Simulation summary

sublimation 1/2 Zn2(C10H12NO)2(Et)2(s) → ZnC12H17NO(g) (C10H12NO has SMILES CC(C)N=c1cccccc1[O-]), molecular crystal, space group P-1, 1 formula unit per primitive cell
functional: r2SCAN+rVV10//rev-vdW-DF2
remark: the same calculation in rev-vdW-DF2 missed its lab check on differences between like compounds
electronic sublimation energy (no vibrational corrections): 133.1 kJ mol⁻¹
sublimation enthalpy at 298 K, estimated as the static lattice energy magnitude minus 2RT: 128.1 kJ mol⁻¹

bare tetragonal W2N(001), of the β-Mo2N type, MoO2Cl2 adsorbed, 1.46 nm² cell
functional: optB88-vdW//r2SCAN+rVV10
remark: not checked against measurements; its electronic state is in doubt; the slab has a lower form
ΔE_ads for the molecularly adsorbed state (negative = stable): -6.03 eV

methylated amorphous SiO₂ with 2.8 Si-CH₃/nm² and 1.4 OH/nm² (model of SiOCH), tris(tert-butoxy)(hydroxy)silane adsorbed, 1.45 nm² cell
functional: transition-state theory on optB88-vdW//r2SCAN+rVV10
remark: not checked against measurements; one patch of a glass that a learned potential made; the slab may have a lower form
Arrhenius activation energy for molecular desorption (250 °C): 1.27 eV
log10 of the molecular desorption rate constant in s⁻¹ at 150 °C: 4.8
log10 of the molecular desorption rate constant in s⁻¹ at 250 °C: 7.7
log10 of the molecular desorption rate constant in s⁻¹ at 350 °C: 9.7
log10 of the molecular desorption rate constant in s⁻¹ at 450 °C: 11.1

Langmuir–Hinshelwood reaction between Mo(NH)F₆* and H* giving Mo(NH)F₅* and HF* on Mo/N-terminated beta-Mo₂N(001)
functional: harmonic transition-state theory on optB88-vdW//rev-vdW-DF2
remark: the same calculation in rev-vdW-DF2 missed its lab check on barriers; only an estimate, as no saddle converged
lg(kf/s⁻¹) at 200 °C, site-normalised, unit coverages: 0.9
lg(kf/s⁻¹) at 300 °C, site-normalised, unit coverages: 3.2
lg(kf/s⁻¹) at 400 °C, site-normalised, unit coverages: 4.8
log10 of the reverse rate coefficient in s⁻¹ per surface site at 300 °C, for unit coverages of the reacting species: 3.8

C/graphene (single atom, free-standing sheet, C₆-ring vacancy with its 6 edge atoms replaced by N)
functional: RPBE-D3(0) on r2SCAN+rVV10 geometries
remark: barely checked against measurements
BE at the most stable site (vs. gas-phase atom, positive if bound): 4.09 eV

amorphous Si₃N₄ with surface densities of 4.3 NH₂ and 4.3 NH per nm², reaction [C2H3O2]* + Hf(OiPr)4 → OiPr* + [C2H3O2]Hf(OiPr)3 (Hf(OiPr)4 = tetraisopropoxohafnium) at a full inhibitor layer of acetic acid (bound by AcOH + NH2* → C2H3O2* + NH3; 4.3 per nm²), 1.16 nm² cell
functional: optB88-vdW//r2SCAN+rVV10
remark: not checked against measurements; crowded by its periodic images; its edge-sharing tetrahedra may be unusually reactive; one patch of a glass that a learned potential made; the slab has a lower form
activation barrier relative to the adsorbed state: 2.53 eV

the gas-phase dissociation TaS → Ta + S
functional: r2SCAN-D4//ωB97X-D3(BJ)
remark: not checked against measurements; includes a large, rough spin-orbit shift; a ground state's spin is unsure; an atom's spin-orbit lowering may be too small
ΔE_diss(0 K): 5.56 eV

amorphous HfO2 with 6.7 OH per nm², reaction [C6H6N]* + Hf(MeCp)2Me(OMe) → Me* + [C6H6N]Hf(MeCp)2(OMe) (Hf(MeCp)2Me(OMe) = methoxo(methyl)bis(methylcyclopentadienyl)hafnium) at a full inhibitor layer of aniline (bound by aniline + OH* → C6H6N* + H2O; 4.2 per nm²), 1.19 nm² cell, gas at 10 Pa
functional: transition-state theory on rev-vdW-DF2//r2SCAN+rVV10
remark: not checked against measurements; a higher saddle may lie on the way; from a constrained structure, not a true saddle; one patch of a glass that a learned potential made; with estimated vibrations
log10(net TOF / s⁻¹) at 150 °C, without competing reactions: -28.7
log10(net TOF / s⁻¹) at 250 °C, without competing reactions: -24.0
log10(net TOF / s⁻¹) at 350 °C, without competing reactions: -20.8